We ran PBE0-D3(BJ) on the gas-phase reaction Ga(iPr)3 → Ga(iPr)2 + iPr and found that its Ga-C bond length to the leaving ligand in the reactant is 1.987 Å, its total bond order to the leaving ligand (Wiberg-Mayer analysis) is 0.83, its relaxed force constant of the dissociating bond is 206 N/m, its Bader charge of the leaving ligand in the reactant is -0.42 e and its electronic dissociation energy to unrelaxed fragments is 309 kJ mol⁻¹.
When the gas-phase reaction GaH2(vinyl) → GaH2 + vinyl is calculated with PBE0-D3(BJ), the Ga-C bond length to the leaving ligand in the reactant is 1.938 Å, the total bond order to the leaving ligand (Wiberg-Mayer analysis) is 0.92, the relaxed force constant of the dissociating bond is 255 N/m, the Bader charge of the leaving ligand in the reactant is -0.43 e and the electronic dissociation energy to unrelaxed fragments is 380 kJ mol⁻¹.
When the gas-phase reaction GaMe2(OH) → GaMe(OH) + Me is calculated with PBE0-D3(BJ), the Ga-C bond length to the leaving ligand in the reactant is 1.954 Å, the total bond order to the leaving ligand (Wiberg-Mayer analysis) is 0.86, the relaxed force constant of the dissociating bond is 234 N/m, the Bader charge of the leaving ligand in the reactant is -0.41 e and the electronic dissociation energy to unrelaxed fragments is 352 kJ mol⁻¹.
We ran PBE0-D3(BJ) on the gas-phase reaction GaMe2Et → GaMe2 + Et and found that its Ga-C bond length to the leaving ligand in the reactant is 1.971 Å, its total bond order to the leaving ligand (Wiberg-Mayer analysis) is 0.86, its relaxed force constant of the dissociating bond is 220 N/m, its Bader charge of the leaving ligand in the reactant is -0.42 e and its electronic dissociation energy to unrelaxed fragments is 334 kJ mol⁻¹.
We ran PBE0-D3(BJ) on the gas-phase reaction GaMe2(tBu) → GaMe2 + tBu and found that its Ga-C bond length to the leaving ligand in the reactant is 1.995 Å, its total bond order to the leaving ligand (Wiberg-Mayer analysis) is 0.79, its relaxed force constant of the dissociating bond is 203 N/m, its Bader charge of the leaving ligand in the reactant is -0.42 e and its electronic dissociation energy to unrelaxed fragments is 299 kJ mol⁻¹.
We ran PBE0-D3(BJ) on the gas-phase reaction GaH3(C2H4) → GaH3 + C2H4 (remark: a ligand is only loosely held) and found that its Ga-C bond length to the leaving ligand in the reactant is 2.576 Å, its total bond order to the leaving ligand (Wiberg-Mayer analysis) is 0.35, its Bader charge of the leaving ligand in the reactant is 0.07 e and its electronic dissociation energy to unrelaxed fragments is 54 kJ mol⁻¹.
We ran PBE0-D3(BJ) on the gas-phase reaction GaMe2(CH2tBu) → GaMe2 + CH2tBu and found that its Ga-C bond length to the leaving ligand in the reactant is 1.973 Å, its total bond order to the leaving ligand (Wiberg-Mayer analysis) is 0.87, its relaxed force constant of the dissociating bond is 217 N/m, its Bader charge of the leaving ligand in the reactant is -0.42 e and its electronic dissociation energy to unrelaxed fragments is 342 kJ mol⁻¹.
When the gas-phase reaction Ga(CH2tBu)Cl2 → GaCl2 + CH2tBu is calculated with PBE0-D3(BJ), the Ga-C bond length to the leaving ligand in the reactant is 1.945 Å, the total bond order to the leaving ligand (Wiberg-Mayer analysis) is 0.89, the relaxed force constant of the dissociating bond is 233 N/m, the Bader charge of the leaving ligand in the reactant is -0.26 e and the electronic dissociation energy to unrelaxed fragments is 340 kJ mol⁻¹.
We ran PBE0-D3(BJ) on the gas-phase reaction GaCpMe2 → GaCpMe + Me and found that its Ga-C bond length to the leaving ligand in the reactant is 1.963 Å, its total bond order to the leaving ligand (Wiberg-Mayer analysis) is 0.87, its relaxed force constant of the dissociating bond is 227 N/m, its Bader charge of the leaving ligand in the reactant is -0.42 e and its electronic dissociation energy to unrelaxed fragments is 351 kJ mol⁻¹.
When the gas-phase reaction GaH2(CF3) → GaH2 + CF3 is calculated with PBE0-D3(BJ), the Ga-C bond length to the leaving ligand in the reactant is 2.025 Å, the total bond order to the leaving ligand (Wiberg-Mayer analysis) is 0.79, the relaxed force constant of the dissociating bond is 201 N/m, the Bader charge of the leaving ligand in the reactant is -0.53 e and the electronic dissociation energy to unrelaxed fragments is 326 kJ mol⁻¹.
We ran PBE0-D3(BJ) on the gas-phase reaction GaMe3 → GaMe2 + Me and found that its Ga-C bond length to the leaving ligand in the reactant is 1.965 Å, its total bond order to the leaving ligand (Wiberg-Mayer analysis) is 0.87, its relaxed force constant of the dissociating bond is 226 N/m, its Bader charge of the leaving ligand in the reactant is -0.44 e and its electronic dissociation energy to unrelaxed fragments is 359 kJ mol⁻¹.